## O8Si2SnTi (Pmmm, #47)
PBE0 results
remark: doubtful: it includes the strain energy of another functional's geometry
energy of mixing from TiSiO4 and SnSiO4 in the Pmmm structure: 14.92 meV/atom